First-principles data

Crystal; Case; Functional; Remark; ⟨ΔEB⟩ of Si 2p (initial state, zero at the mean line inside the Si) [eV]; Lowest initial-state contribution to the Si 2p chemical shift from the mean peak position inside the silicon [eV]; max. initial-state Si 2p BE shift (vs. mean BE in the Si interior) [eV]
SiO2 on Si(001) under 1.5% biaxial tension; model's 2 Si atoms bonded to three O and one Si in the Si in a stack; PBEsol on HSE06 geometries; "atoms' shifts narrowly missed their lab check; one small model of the interface; the frozen core made Si's shifts 12% too large in test molecules"; 1.22; 0.79; 1.65